La2FeGaO6 (R32) by DFT-HSE06 => calculated least direct gap 4.00 eV, density 6.96 g/cm³, energy above competing phases 18 meV/atom
orthorhombic TlBiO3 (No. 33) by DFT-r2SCAN => net magnetic moment 0.00 μB per atom
orthorhombic BaHgSe2 (No. 29), v_Hg (q = 0) defect, in the mercury-rich limit by r²SCAN+rVV10 => formation energy 1.82 eV
tetragonal CuHg2AlSe4 (No. 82) by r²SCAN+rVV10 => net magnetic moment 0.00 μB per atom
orthorhombic Zr6Ni7Sn6 (No. 21), (0 2 1)-oriented surface by DFT-r2SCAN => surface energy 1.93 J/m²
trigonal B3S4I (No. 152) by DFT-HSE06 => calculated least direct gap 3.73 eV, calculated band gap with spin-orbit coupling 3.61 eV
VZn2Al (P4/mmm) by DFT-r2SCAN => calculated band gap 0.00 eV
orthorhombic Ta2WO8 (No. 63) by r²SCAN+rVV10 => volume 13.8 Å³ per atom